Simulation summary

## PbZrSeS2 in Pm
rev-vdW-DF2 results
mixing energy relative to PbZrS₃ and PbZrSe₃ in the R3m structure: -4.542 meV/atom